GaW4Te4Se4 (F-43m, #216) was studied in SevenNet-0 (machine-learned potential), where its volume equals 24 Å³ per atom.